First-principles data

Crystal, Symmetry, Theory, Refractive index at long wavelengths, Electronic permittivity, Refractive index at 589 nm, Birefringence at long wavelengths, Birefringence at 589 nm, Onset of direct absorption at 1 per μm [eV]
CsPuCl6, P-31c, r2SCAN+rVV10 shifted to the HSE06 gap, 1.86, 3.45, 1.97, 0.017, 0.023, 2.62